4H-silicon carbide (P6$_3$mc, hexagonal), ($\mathrm{F_{i}}$–$\mathrm{Cl_{C}}$) defect complex, 4H polytype, charge +1, spin 1/2, on the hexagonal site of C, about C1 symmetry, nucleus: Cl with 4 Si at 2.06 to 2.55 Å and 1 F at 2.18 Å, part of the defect, 2.55 Å from the atom with the most spin
functional: r2SCAN on HSE06 geometries
remark: the isotropic part lacks core polarization; in a test radical the isotropic part was over 25% off the all-electron value
isotropic ³⁵Cl hyperfine coupling a: 67.1 MHz
axial ³⁵Cl hyperfine coupling b (A∥ = a + 2b): 2.45 MHz